Crystal; Case; Functional; Remark; Minimum incident He ion energy to reach the recoil threshold [eV]; Minimum incident Ne ion energy to reach the recoil threshold [eV]; Minimum incident Ar ion energy to reach the recoil threshold [eV]; Minimum incident Kr ion energy to reach the recoil threshold [eV]; Minimum incident Xe ion energy to reach the recoil threshold [eV]; Threshold electron energy for knock-on ejection [keV]
Cu(100), with half a layer of Cl in fourfold hollows (c(2×2)); recoil ejection of Cu from the surface, kick along the outward normal to the Cu atom, which has 8 Cu-Cu and 2 Cu-Cl bonds to the surface and lies 1.66 Å below the highest atom, 1.01 nm² cell at 0 K; r2SCAN molecular dynamics; "this method missed its lab check on differences between elements' cohesive energies; it passes close to another atom; from the kinematics of one elastic head-on hit from behind, so not a sputtering threshold"; 29.4; 8.96; 6.91; 6.68; 7.45; 164
α-quartz SiO2(0001) + 3.5 HCl nm⁻² (added to the bare, siloxane-closed surface); recoil ejection of H from the surface, kick along the outward normal to the H atom, which has 1 H-O bond to the surface and is outermost, 1.44 nm² cell at 0 K; r2SCAN molecular dynamics; "not checked against measurements; from the kinematics of one elastic head-on hit from behind, so not a sputtering threshold"; 8.95; 31.7; 59.9; 122; 190; 2.64
Si(111) with an on-top H monolayer (one per top Si) plus an additional 1.7 HF per nm²; recoil ejection of F from the surface, kick along the outward normal to the F atom, which has 1 F-Si bond to the surface and lies 0.10 Å below the highest atom, 1.15 nm² cell at 0 K; r2SCAN molecular dynamics; "this method missed its lab check on differences between elements' cohesive energies; may be off, as the trajectory didn't conserve energy well; from the kinematics of one elastic head-on hit from behind, so not a sputtering threshold"; 7.40; 4.26; 4.87; 7.06; 9.63; 35.6